DFT results

| crystal | symmetry | case | theory | remark | result |
|---|---|---|---|---|---|
| AgPd3 | No. 221 | -2.25% (001) biaxial strain | PBEsol | doubtful | mean Fermi velocity 3.121 10⁵ m/s; energy relative to the unstrained cell 9.190 meV/atom |
| InPd2Au | No. 139 | - | PBEsol | doubtful | mean Fermi velocity 9.770 10⁵ m/s |
| ZnYAgCa | No. 99 | - | LDA (VWN) | - | mean Fermi velocity 3.786 10⁵ m/s |
| PtSi2 | No. 225 | - | WC | doubtful | mean Fermi velocity 6.768 10⁵ m/s |
| CuSr2Si | No. 160 | - | PBEsol | doubtful | mean Fermi velocity 2.729 10⁵ m/s |
| SnAu2Mg | No. 123 | - | rSCAN | doubtful | mean Fermi velocity 11.94 10⁵ m/s |
| NiRuW2 | No. 25 | -1% uniaxial strain parallel to [001] | PBEsol | - | mean Fermi velocity 3.614 10⁵ m/s; energy relative to the unstrained cell 1.577 meV/atom; uniaxial stress, positive in tension -3.609 GPa |
| ZrS | P4/nmm | +0.8% biaxial strain in the (110) plane | r2SCAN | doubtful | mean Fermi velocity 4.670 10⁵ m/s |
| GaAs | No. 194 | - | PBEsol | doubtful | mean Fermi velocity 8.775 10⁵ m/s |
| AgGaSn2 | P4/mmm | - | PBEsol | doubtful | mean Fermi velocity 8.898 10⁵ m/s |
| MgWRh2 | P4/mmm | +4.5% biaxial strain in the (100) plane | HSE06 | doubtful | mean Fermi velocity 5.979 10⁵ m/s; energy relative to the unstrained cell 65.03 meV/atom |
| Sc2RuIn | P4/mmm | - | mBEEF | doubtful | mean Fermi velocity 5.665 10⁵ m/s |